Simulation summary

Compound & Symmetry & Case & Theory & Remark & Result \\
\hline
Pd8TaIn7 & Fd-3m & far pair & hybrid DFT (HSE06) & - & electronic DOS in a window of about ±0.4 eV centered on the Fermi energy 0.400 states/eV per atom \\
Pb5CdSe6 & C2/m & - & DFT (r2SCAN) & - & separation of the closest pair of atoms 2.884 Å \\
BaCaPdAg & C2 & - & DFT-PBEsol & - & computed band gap E$_g$ 0.00 eV \\
Ba$_3$In$_2$As$_2$P$_2$ & Cm & - & hybrid DFT (HSE06) & - & ΔH$_f$ -0.94 eV atom⁻¹ \\
C11b Cr$_2$Al & I4/mmm & $\mathrm{In_{Al}}$, 1/9 substitution & DFT-PBEsol & - & substitution energy 1.43 eV \\
CaNiCu$_4$ & P-6m2 & $\mathrm{Mg_{Ca}}$, doped with 16.7% magnesium & DFT (LDA) & - & electronic DOS in a window of about ±0.4 eV centered on the Fermi energy 0.373 states/eV per atom \\
ordered In$_{0.75}$Ga$_{0.25}$Te$_{0.125}$Se$_{0.875}$ & Cm & two-dimensional (2D) nanosheet, 1-layer & HSE06+D3 & - & cleavage energy E$_{cl}$ 0.18 J m-2 \\
Mg$_4$NiO$_5$(100) & C2/m & 12.8-Å-thick slab & r2SCAN+rVV10 & - & largest single-site spin moment (m$_{max}$) 1.665 Bohr magnetons \\
ordered Hf$_{0.25}$Zr$_{0.5}$Ti$_{0.25}$Si$_2$ & Amm2 & - & PET-OMAD-S (machine-learned potential) & - & incompressibility 129 GPa \\
NbNi$_3$ & P6$_3$/mmc & - & HSEsol & - & incompressibility 250 GPa \\
NiAl$_4$ & I4/mmm & - & HISS & - & electronic DOS in a window of about ±0.2 eV centered on the Fermi energy 0.270 states/eV per atom \\
Hf$_3$SiN(110) & Cmcm & 6.4-Å-thick slab & PET-MAD-S 1.6 (machine-learned potential) & - & specific surface energy 2.37 J m-2 \\
InGa2AlN2P2 & P1 & - & DFT (LDA) & doubtful: it includes the strain energy of another functional's geometry & ΔH$_f$ -0.43 eV atom⁻¹ \\
ordered TiIn$_{0.8}$Ga$_{0.2}$(110) & P4/mmm & 4.1-Å-thick slab & r2SCAN+D3(BJ)-ATM & - & WF 4.24 eV \\
Sc$_6$CuTe$_2$ & P-62m & - & LAK & - & electronic DOS in a window of about ±0.4 eV centered on the Fermi energy 0.922 states/eV per atom \\
ordered MoS$_{0.5}$SeTe$_{0.5}$ & Cm & - & DFT (LDA) & doubtful & electron effective mass m* 0.59 mₑ \\
CaYS2 & P63/mmc & (11-20) surface, 9.7 Å film & r2SCAN+D3(BJ)-ATM & - & WF 2.56 eV \\
CoAl2Si2 & C2/m & (010) surface, 7.3 Å film & HISS & doubtful: it includes the strain energy of another functional's geometry & specific surface energy 1.51 J m-2 \\
SrCaRhAgN & Pmmm & - & DFT (LDA) & - & electronic DOS in a window of about ±0.4 eV centered on the Fermi energy 0.367 states/eV per atom; isotropic shear modulus μ (Hill approximation) 44.52 GPa; aggregate Young's modulus Y (VRH) 114.7 GPa; enthalpy of mixing ΔH$_{mix}$ from the P4/mmm end members Ca$_2$RhAgN and Sr$_2$RhAgN 16.79 meV per atom; Poisson's ratio (Hill) 0.288; longitudinal wave velocity of the polycrystalline aggregate 4.966 km/s \\
AuSb$_2$F$_{12}$ & P-1 & - & r2SCAN+D3(BJ) & - & electronic DOS in a window of about ±0.4 eV centered on the Fermi energy 0.182 states/eV per atom \\
NpAu$_2$Si$_2$ & I4/mmm & $\mathrm{V_{Si}}^{×}$, 25-atom simulation cell, with respect to the elemental phases & PET-OMat-S (machine-learned potential) & - & defect formation energy 1.03 eV \\
Hf$_2$VS$_4$Te$_2$ & C2/m & - & MS-PBEl & - & computed band gap E$_g$ 0.00 eV \\
PdPt2Sb2 & R-3m & - & SG4 & doubtful: it includes the strain energy of another functional's geometry & ΔH$_f$ -0.39 eV atom⁻¹ \\
CaTiF$_6$(001) & Fm-3m & 16.5-Å-thick slab & HISS & - & EA 3.99 eV \\
SrPSe$_3$(110) & P2$_1$/c & 9.2-Å-thick slab & hybrid DFT (HSE06) & doubtful: the gap is so narrow that the bands may be crossed or inverted & computed lowest direct bandgap 0.083 eV \\
Sc$_2$S$_3$(100) & Fddd & 3.7-Å-thick slab & hybrid DFT (HSE06) & - & mean NN distance 2.377 Å; z$_{max}$ − z$_{min}$ of the slab's atomic positions 3.425 Å; separation of the closest pair of atoms 2.341 Å \\
Sn3SiSe6O2 & C222 & - & DFT (LDA) & doubtful: it includes the strain energy of another functional's geometry & enthalpy of mixing ΔH$_{mix}$ from the C222 end members Sn$_3$SiO$_8$ and Sn$_3$SiSe$_8$ 92.57 meV per atom \\
Ti$_6$SnSb$_2$ & - & thin (10-10)-oriented layer, about 12 Å thick, orientation given in the ordered crystal's axes, with tantalum in place of the outermost titanium & SG4 & - & WF 4.07 eV \\
Mg$_9$Si$_5$ & P6$_3$/m & $\mathrm{Ag_{Mg}}$ (4-fold site), 1/18 substitution & hybrid DFT (HSE06) & - & electronic DOS in a window of about ±0.4 eV centered on the Fermi energy 0.182 states/eV per atom \\
TaP & P21/m & - & mTASK & - & electronic DOS in a window of about ±0.4 eV centered on the Fermi energy 0.384 states/eV per atom \\
La$_8$Ir$_3$PdAu$_4$ & R-3m & - & MS-B86bl & - & electronic DOS in a window of about ±0.4 eV centered on the Fermi energy 0.564 states/eV per atom \\
Rh6NiAl5 & Cmmm & - & DFT (LDA) & - & total magnetic moment per atom 0.06 Bohr magnetons per atom \\